compound & space group & theory & result \\
\hline
TlNpSn$_2$Cl$_8$ & P$\bar{1}$ & r²SCAN+rVV10 shifted to the HSE06 gap & long-wavelength refractive index 1.92; ε$_{inf}$ 3.71; 589 nm refractive index 1.98; zero-frequency electronic birefringence Δn(0) 0.073; birefringence at a wavelength of 589 nm 0.080; Abbe number (ν$_d$) 24 \\
C$_{10}$H$_{17}$Br$_2$N$_3$ & P2$_1$ & r²SCAN+rVV10 shifted to the HSE06 gap & long-wavelength refractive index 1.72; ε$_{inf}$ 2.95; 589 nm refractive index 1.76; zero-frequency electronic birefringence Δn(0) 0.143; birefringence at a wavelength of 589 nm 0.160; Abbe number (ν$_d$) 26 \\
Tl$_2$PaNpO$_6$ & I4/mmm & r²SCAN shifted to the HSE06 gap & long-wavelength refractive index 2.23; ε$_{inf}$ 4.97; 589 nm refractive index 2.29; zero-frequency electronic birefringence Δn(0) 0.041; birefringence at a wavelength of 589 nm 0.045; Abbe number (ν$_d$) 25 \\
K$_3$NpF$_6$ & P2$_1$/c & r²SCAN shifted to the HSE06 gap & long-wavelength refractive index 1.45; ε$_{inf}$ 2.10; 589 nm refractive index 1.46; zero-frequency electronic birefringence Δn(0) 0.027; birefringence at a wavelength of 589 nm 0.035; threshold energy for direct absorption of 1 per micrometer 4.63 eV \\
CsKSnO3 & C2/c & r²SCAN shifted to the HSE06 gap & long-wavelength refractive index 1.76; ε$_{inf}$ 3.09; 589 nm refractive index 1.79; zero-frequency electronic birefringence Δn(0) 0.051; birefringence at a wavelength of 589 nm 0.057; Abbe number (ν$_d$) 33 \\
Rb$_2$ErInI$_6$ & R$\bar{3}$ & r²SCAN+rVV10 shifted to the HSE06 gap & long-wavelength refractive index 2.01; ε$_{inf}$ 4.06; 589 nm refractive index 2.12; zero-frequency electronic birefringence Δn(0) 0.053; birefringence at a wavelength of 589 nm 0.062; Abbe number (ν$_d$) 12 \\
CsMnCrF6 & P312 & r²SCAN+U shifted to the HSE06 gap & long-wavelength refractive index 1.45; ε$_{inf}$ 2.10; 589 nm refractive index 1.46; zero-frequency electronic birefringence Δn(0) 0.016; birefringence at a wavelength of 589 nm 0.017; Abbe number (ν$_d$) 65 \\
Mg$_2$NH & I4$_1$/amd & r²SCAN shifted to the HSE06 gap & long-wavelength refractive index 2.11; ε$_{inf}$ 4.47; 589 nm refractive index 2.20; zero-frequency electronic birefringence Δn(0) 0.040; birefringence at a wavelength of 589 nm 0.043; Abbe number (ν$_d$) 18 \\
MoSb4O12 & I4/mmm & r²SCAN+U shifted to the HSE06 gap & long-wavelength refractive index 2.10; ε$_{inf}$ 4.41; 589 nm refractive index 2.19; zero-frequency electronic birefringence Δn(0) 0.070; birefringence at a wavelength of 589 nm 0.076; threshold energy for direct absorption of 1 per micrometer 2.90 eV \\
Rb2SrNp2O7 & I4/mmm & r²SCAN shifted to the HSE06 gap & long-wavelength refractive index 1.93; ε$_{inf}$ 3.74; 589 nm refractive index 1.99; zero-frequency electronic birefringence Δn(0) 0.019; birefringence at a wavelength of 589 nm 0.013; threshold energy for direct absorption of 1 per micrometer 3.10 eV \\
C$_{18}$H$_{16}$O$_5$S & P$\bar{1}$ & r²SCAN+rVV10 shifted to the HSE06 gap & long-wavelength refractive index 1.82; ε$_{inf}$ 3.31; 589 nm refractive index 1.89; zero-frequency electronic birefringence Δn(0) 0.408; birefringence at a wavelength of 589 nm 0.495; Abbe number (ν$_d$) 15 \\
SrMn3O(PO4)3 & P21/m & r²SCAN+U shifted to the HSE06 gap & long-wavelength refractive index 1.86; ε$_{inf}$ 3.45; 589 nm refractive index 1.94; zero-frequency electronic birefringence Δn(0) 0.176; birefringence at a wavelength of 589 nm 0.232; threshold energy for direct absorption of 1 per micrometer 2.72 eV \\